| crystal | symmetry | system | method | remark | result | measured |
|---|---|---|---|---|---|---|
| tetragonal Zr2Ga(101) surface | I4/mcm | film thickness 10.5 Å | DFT-LDA | doubtful: it includes the strain energy of another functional's geometry | surface energy 1.97 J/m2 | - |
| tetragonal TaP | I4_1md | - | MACE-MPA-0 (machine-learned potential) | - | volume 15.5 Å³/atom | - |
| GeSb2Se4 | - | neutral vacant germanium site (Va_Ge) in a sheet, 28 atoms per supercell | optB88-vdW | - | calculated gap between filled and empty levels 0.000 eV | - |
| zinc-blende InP | F-43m | (110) surface, 12.5 Å film | HSE06@PBE | - | calculated band gap 1.75 eV | bulk InP (zincblende, F-43m): band gap = 1.42 eV (direct) |
| monoclinic ScInAl2O6 | Cm | - | DFT (PBEsol) | - | density 4.457 g/cm³; mean distance to the nearest neighbour 1.836 Å; lattice constant a 12.73 Å; lattice constant b 3.144 Å; lattice constant c 5.886 Å; β of the conventional cell 101.7 ° | - |
| trigonal ZrO2 | P-3m1 | substitutional nitrogen impurity at the oxygen site (N_O), 8.33% N doping | r2SCAN+D3(BJ) | - | lattice constant a 3.278 Å; lattice constant c 4.551 Å; mean distance from the doped site to its 3 nearest neighbours 2.187 Å; change in volume per atom 0.325 % | - |
| hexagonal CuS | - | neutral vacant sulfur site (Va_S) (5-fold site), 36 atoms per supercell | DFT (r2SCAN) | - | mean outward shift of the defect site's first shell of neighbours -0.470 Å; largest shift of a host atom 0.618 Å | - |
| MnTe2 | Pa-3 | (001) surface, 6.4 Å film | PET-OMat-S (machine-learned potential) | - | surface energy 0.35 J/m2 | - |
| rhombohedral TiCrC2(10-10) surface | R-3m | film thickness 5.1 Å | DFT (r2SCAN) | doubtful: it includes the strain energy of another functional's geometry | surface energy 3.19 J/m2 | - |
| monoclinic In2ClI | C2/m | - | DFT (PBEsol) | - | mean electron effective mass 0.19 m_e | - |
| trigonal Pt6Se5STe6 | P31m | - | PET-OMat-S (machine-learned potential) | doubtful: it includes the strain energy of another functional's geometry | energy of mixing from PtSTe and PtSeTe in the P-3m1 structure 1.752 meV/atom | - |
| YLuV2O8 | I-4 | - | DFT (PBE) | - | static dielectric constant 17.5 | - |